First-principles data

With G0W0@r2SCAN, before the exciton, we obtain for melilite-type Ca₂BeSi₂O₇ a computed Eg (G0W0, no excitonic correction) of 8.34 eV.